Computed values

Q: What does DFT-r2SCAN give for Ba6Au3N2 [I4/mmm]?
A: The wavelength (dip in reflectance) is 620 nm and the reflectance (dip in reflectance) is 28 %.

Q: What does DFT-r2SCAN give for SrAgSbS3 [P21/m]?
A: The calculated least direct gap is 1.05 eV and the calculated band gap with spin-orbit coupling is 0.92 eV.

Task: estimate the DFT-r2SCAN result for LaCo2Al [No. 194].
Answer: width of hyperbolic range 0.00 eV and mean interband ε2 from 800 to 2500 nm 35

Q: What does r²SCAN+rVV10 give for BaTiTe3 [No. 20]?
A: The electrons per atom (filled shells, Te 5p) is 4.7 and the band centre from the Fermi level (filled shells, Te 5p) is -2.61 eV.